Computed values

Crystal & Space group & Method & Bulk modulus [GPa] \\
\hline
Cs$_{2}$RbKCl$_{4}$ & P2/m & DFT-PBEsol & 16 \\
CaIn2SnO6 & R3 & MACE-MPA-0 (machine-learned potential) & 135 \\